Simulation summary

compound, space group, case, functional, surface energy σ [J/m²]
NaW(O2)F5, Fmm2, (001) surface, r²SCAN+U+rVV10, 0.15
Cs2TlP7(010) slab, Cc, -, r²SCAN+rVV10, 0.24